{"compound": "Fe3Al2", "space_group": "Fdd2", "system": "(010) surface, 6.1 Å thick film", "method": "HISS", "remark": "doubtful: the cells may differ in a second way, such as a distortion that only some of them made, so their differences needn't come from the stated change", "WF [eV]": 4.41}